MnPt3Ni4 (P4/mmm), +1% biaxial strain in the (001) plane by HSE06 (remark: not the ground state) → electronic density of states near the Fermi level (within about 0.2 eV) 0.384 states/eV per atom, spin polarization around the Fermi energy -44.43 %, highest spin moment of any atom 3.914 μB